Computed values

- V_O close to an interface of Si(001)/SiO2/La-doped HfO2, 4.8 Å into the amorphous HfO2 from interface 2, the first interface of SiO2 with HfO2, total charge 0, reaction: the O vacancy + H2 → 2 H on its cations: RPBE (remark: one path at one site in one model; the reactants have a lower arrangement; not checked against measurements) forward reaction barrier 0.24 eV, energy of the final state relative to the initial state -1.90 eV
- near-interface dangling-bond defect on a Si atom bonded to three C atoms, in SiO2 on the polar (0001)/(000-1) surfaces of 4H-SiC, 0.8 Å into the 4H-SiC from interface 1, the Si face, (0001), of 4H-SiC against SiO2, total charge 0, reaction: among the atoms of Si-H + H2S, a step that breaks Si-H and S-H and forms Si-H, Si-S and O-H: r²SCAN (remark: one path at one site in one model; a more direct path may be much lower; not checked against measurements) forward reaction barrier 1.42 eV, reverse barrier 0.44 eV
- Ge dangling bond back-bonded to three Si atoms near the SiO2/relaxed Si0.75Ge0.25(001) interface, 0.5 Å into the Si0.75Ge0.25 from interface 2, total charge 0, reaction: Ge-H → bare Ge + H in a nearby bond: HISS (remark: one path at one site in one model; more than one step, with one saddle converged; the same calculation in HSE06 missed its lab check) forward reaction barrier 2.61 eV
- a regular O atom near the interface of SiO2 on Si(110), 0.6 Å into the amorphous SiO2 from interface 2, total charge +1, reaction: H in a bond of the channel → H on the interface's O: HISS (remark: one path at one site in one model; may include a change elsewhere in the stack; not checked against measurements) forward reaction barrier 1.55 eV, reverse barrier 1.43 eV, energy of the final state relative to the initial state 0.12 eV
- vacant O site near the interface of SiO2 on the (001) surface of Si0.5Ge0.5 strained to Si, 2.0 Å into the amorphous SiO2 from interface 1, total charge 0, reaction: Si-Si + H2 → Si-H + H-Si: r2SCAN+rVV10 (remark: one path at one site in one model; may include a change elsewhere in the stack; not checked against measurements) forward reaction barrier 1.81 eV, reverse barrier 2.32 eV, energy of the final state relative to the initial state -0.50 eV